Calculated properties

Q: What does r2SCAN+rVV10 give for R-3m Sb(0001) on Pcca BiGaO3(001)?
A: The shortest distance across is 2.69 Å and the interface dipole is -0.160 eV.